First-principles data

Pd5Zn in P-62m, hexagonal
functional: PBEsol
phonon-limited resistivity at 300 K: 22.8 μΩ cm

Nb8Ni3Ru in C2/m, monoclinic, -3% biaxial strain in the (001) plane, other dimensions held
functional: PET-OMAD-S (machine-learned potential)
remark: without LO-TO splitting
top optical phonon: 277 cm-1

ScInAlN3 in P3m1, -0.75% uniaxial strain along [1-100]
functional: r²SCAN
calculated smallest direct gap: 2.627 eV

TaNi2 in P6/mmm, hexagonal
functional: r2SCAN+rVV10
energy of formation: -0.13 eV/atom

TiAl3-type NbGa3, -0.8% uniaxial strain along [001]
functional: PBEsol
remark: doubtful
Drude plasma energy (mean over directions): 2.336 eV
Drude plasma energy (along c): 2.394 eV

NaRb2TlBr6 in R-3, on the lattice of NaRb2TlCl6
functional: LDA
calculated band gap: 1.39 eV

RbKO in F-43m, cubic
functional: HSE06
calculated smallest direct gap: 3.491 eV

YIn2GaN4 in Pm
functional: r²SCAN
volume: 15.0 Å³/atom